1. subsurface H interstitial in Si-terminated C49-TiSi2(021), axes a < c < b, 1.2 H atoms/nm², most stable site up to 2.37 Å deep: rev-vdW-DF2 (remark: this method missed its lab check on pure metals; the real surface would probably be partly covered by its own adatoms) hydrogen absorption energy E_abs referenced to gas-phase 1/2 H2 (negative values are exothermic) 0.51 eV, energy referenced to hydrogen adsorbed on the surface 0.87 eV